| compound | space group | system | functional | r_min(Pd–Be), charge state q = -4 [Å] |
|---|---|---|---|---|
| wurtzite beryllium monoxide | P6₃mc | Pdᵢ | HSE | 1.97 |